[rev-vdW-DF2] reaction Zr(CH3)(Cp)* → Zr(CH3)* + (Cp)* on Si-terminated ZrSi2(021) (axes c < a < b): Zr-C distance in the transition state (breaking bond) = 2.74 Å, magnitude of the transition state's imaginary frequency (rigid slab) = 19 cm-1, net Bader charge on the adsorbate in the transition state = 0.51 e, zero-point correction to the forward barrier = -0.11 eV
[r²SCAN with HSE06 band edges] ceria (CeO2), Cr in an interstitial position (Cr_i) (remark: a lower state may be missing; less sure for a partly filled d or f shell; r2SCAN misplaces the host's 4f levels; a charge may not be stable; an unsure finite-size correction; the host's gap may be too narrow): transition level above valence band (+6/+5) = 0.04 eV, transition level below conduction band (+6/+5) = 3.58 eV
[DD-RSH-CAM] 2H-WSe2 [P63/mmc], interstitial Fe (remark: a lower state may be missing; this method missed its lab check): highest stable charge = 2 e, lowest stable charge = 0.00 e
[RPBE on r²SCAN+rVV10 geometries] a shorted capacitor of wurtzite Al0.67Sc0.33N (0001) between Zr-ended ZrB2(0001) electrodes, 8 cation planes thick, ordered alloy with zigzag chains of the rarer cation, AlB2-type ZrB2 strained to fit the film, abrupt single-domain model (remark: the same calculation in r2SCAN+rVV10 missed its lab check; carriers spilled into the film in r2SCAN+rVV10, so barriers and fields reflect a pinned band edge, not the interface; includes any change in the interface's bonding): change in the electron barrier on polarization switching (pointing away from the electrode minus toward it) = -1.40 eV
[r²SCAN+rVV10] hydroxylated monoclinic ZrO2(-111) facet bearing 4.5 bridging OH groups per square nanometer, inhibitor layer of pyridine (bound by pyridine → pyridine*), A = 1.33 nm², θ = 0.8 molecules nm⁻² (remark: this layer may not form): mean length of the N-Zr bonds to the surface = 2.51 Å, mean Bader charge of a molecule's largest adsorbed fragment = 0.03 e, change in the cell's dipole moment from the uninhibited surface (positive if its positive end points outward) = 0.55 e Å
[rev-vdW-DF2] HCO* ⟶ CO* + H* dissociation on the mixed Ru/Si-terminated (110) facet of RuSi (CsCl type) (remark: this method missed its lab check; the saddle is mainly another motion than the bond's breaking): activation barrier from the adsorbed reactant = 0.40 eV
[r²SCAN-D4//PBE0-D3(BJ)] gas-phase reaction ZrF4(thf) → ZrF4 + THF, thf: tetrahydrofuran (remark: not checked against measurements): bond dissociation enthalpy at 298 K = 90.4 kJ/mol
[transition-state theory on r²SCAN+rVV10] Cu monomer on Al(100) (remark: this method missed its lab check on barriers): rate per path of hopping in the easiest direction (25 °C) = 4.9e-07 s⁻¹, rate per path of hopping in the easiest direction (100 °C) = 0.0032 s⁻¹, rate per path of hopping in the easiest direction (250 °C) = 72 s⁻¹, rate per path of hopping in the easiest direction (400 °C) = 19000 s⁻¹